ThO2 (space group Fm-3m)
functional: DFT-r2SCAN
density-of-states mass of the electrons: 12.68 mₑ
electron mass in the lightest direction: 2.04 mₑ
electron mass in the heaviest direction: 2.04 mₑ
electrons' distance to the next band at their edge: 1.38 eV
density-of-states mass of the holes: 6.98 mₑ
hole mass in the lightest direction: 1.30 mₑ

orthorhombic ZnGeAs$_2$ (space group Pna2$_1$, No. 33)
functional: r2SCAN+rVV10
density-of-states mass of the electrons: 0.22 mₑ
electron mass in the lightest direction: 0.15 mₑ
electron mass in the heaviest direction: 0.40 mₑ
electrons' distance to the next band at their edge: 0.12 eV
density-of-states mass of the holes: 0.50 mₑ
hole mass in the lightest direction: 0.22 mₑ
observed: ZnGeAs2 (chalcopyrite, I-42d): hole mass 0.4 m_e

orthorhombic KCuO (space group Cmcm, No. 63)
functional: DFT-r2SCAN
density-of-states mass of the electrons: 1.858 mₑ
electron mass in the lightest direction: 1.019 mₑ
electron mass in the heaviest direction: 1.313 mₑ
electrons' distance to the next band at their edge: 1.12 eV
density-of-states mass of the holes: 8.498 mₑ
hole mass in the lightest direction: 0.301 mₑ

Bi2O2ICl (space group P4mm)
functional: r2SCAN+D4
density-of-states mass of the electrons: 0.46 mₑ
electrons' least distance to the next band, among the states near their edge: 0.69 eV
electron mass in the lightest direction: 0.29 mₑ
electron mass in the heaviest direction: 1.20 mₑ
electrons' distance to the next band at their edge: 0.69 eV
density-of-states mass of the holes: 3.27 mₑ

alpha-Hg$_2$MoO$_4$
functional: r2SCAN+rVV10
density-of-states mass of the electrons: 2.57 mₑ
electron mass in the lightest direction: 0.26 mₑ
electron mass in the heaviest direction: 3.47 mₑ
electrons' distance to the next band at their edge: 0.29 eV
density-of-states mass of the holes: 1.07 mₑ
hole mass in the lightest direction: 0.40 mₑ

NbS$_3$-I
functional: r2SCAN+D4
density-of-states mass of the electrons: 1.26 mₑ
electrons' least distance to the next band, among the states near their edge: 0.02 eV
electron mass in the lightest direction: 0.32 mₑ
electron mass in the heaviest direction: 4.31 mₑ
electrons' distance to the next band at their edge: 0.20 eV
density-of-states mass of the holes: 5.75 mₑ

SnS (space group Ama2)
functional: DFT-r2SCAN
density-of-states mass of the electrons: 0.38 mₑ
electron mass in the lightest direction: 0.08 mₑ
electron mass in the heaviest direction: 0.90 mₑ
electrons' distance to the next band at their edge: 3.31 eV
density-of-states mass of the holes: 0.31 mₑ
hole mass in the lightest direction: 0.07 mₑ
observed: SnS (orthorhombic, Pnma): electron mass 0.45 m_e (density-of-states), hole mass 0.95 m_e (density-of-states)

tetragonal Li$_3$BiO$_4$ (space group P4$_2$/mnm, No. 136)
functional: DFT-r2SCAN
density-of-states mass of the electrons: 0.56 mₑ
electron mass in the lightest direction: 0.52 mₑ
electron mass in the heaviest direction: 0.63 mₑ
electrons' distance to the next band at their edge: 0.57 eV
density-of-states mass of the holes: 11.21 mₑ
hole mass in the lightest direction: 2.82 mₑ

monoclinic Cr$_2$SeS$_2$ (space group C2/c, No. 15)
functional: DFT-r2SCAN
density-of-states mass of the electrons: 1.36 mₑ
electron mass in the lightest direction: 0.73 mₑ
electron mass in the heaviest direction: 3.92 mₑ
electrons' distance to the next band at their edge: 0.46 eV
density-of-states mass of the holes: 0.37 mₑ
hole mass in the lightest direction: 0.47 mₑ

monoclinic GaAlS$_3$ (space group Cc, No. 9)
functional: r2SCAN+rVV10
density-of-states mass of the electrons: 0.72 mₑ
electron mass in the lightest direction: 0.45 mₑ
electron mass in the heaviest direction: 0.75 mₑ
electrons' distance to the next band at their edge: 0.22 eV
density-of-states mass of the holes: 3.42 mₑ
hole mass in the lightest direction: 0.71 mₑ

tetragonal Cd$_7$Te$_6$Br$_2$ (space group P-4m2, No. 115)
functional: r2SCAN+rVV10
density-of-states mass of the electrons: 0.12 mₑ
electron mass in the lightest direction: 0.12 mₑ
electron mass in the heaviest direction: 0.13 mₑ
electrons' distance to the next band at their edge: 1.12 eV
density-of-states mass of the holes: 1.87 mₑ
hole mass in the lightest direction: 0.51 mₑ

YCuTe2 (space group P3m1)
functional: r2SCAN+rVV10
density-of-states mass of the electrons: 1.57 mₑ
electron mass in the lightest direction: 0.44 mₑ
electron mass in the heaviest direction: 1.08 mₑ
electrons' distance to the next band at their edge: 1.88 eV
density-of-states mass of the holes: 0.93 mₑ
hole mass in the lightest direction: 0.29 mₑ